Computed values

At the r2SCAN+U level, rhombohedral Ni2FeSbO6 (R3) shows a ρ_calc of 6.16 g cm⁻³ and an E_compound − E_competing phases of 23 meV atom⁻¹.
At the r2SCAN+rVV10 level, orthorhombic Cu2Ge2Te3 (C2221) shows a volume per atom of 26.0 Å³ per atom.
At the r²SCAN level, the (01-12) surface of Hf2TiNi9 (R-3m) (no spin) shows a surface energy per unit area of 2.46 J m⁻².
At the r2SCAN+U level, monoclinic Ni2Si3O6(CO3)2 (C2/m) shows a volume per atom of 9.6 Å³ per atom.
According to r²SCAN, the tetragonal Zr4Ru(310) surface (I4/m) has a vacuum work function of 4.19 eV.
At the r²SCAN level, cubic Sc2FeRh (Fm-3m) shows a bulk modulus of 114 GPa.
At the PBEsol level, Co5AlSi2 (P4/mmm) shows a volume per atom of 10.6 Å³ per atom.
At the r²SCAN level, the hexagonal MgZr8Pb3C6(11-22) surface (P63/mcm) shows a surface energy per unit area of 1.78 J m⁻².
At the r²SCAN level, monoclinic Ba3ScInN4 (C2/c) shows a ρ_calc of 4.83 g cm⁻³, an E_compound − E_competing phases of 103 meV atom⁻¹, a cohesive energy of the solid of 4.41 eV per atom and a density of states at the Fermi energy of 0.31 per eV per atom.
At the r²SCAN level, trigonal Fe2Co3Sb (P-3m1) shows a formation energy from the elements of -0.04 eV per atom.
At the r²SCAN level, orthorhombic RhOF (Pnma) shows a formation energy from the elements of -1.25 eV per atom.
At the r²SCAN level, trigonal Nb3Pd4C3 (P3) shows a formation energy from the elements of -0.33 eV per atom.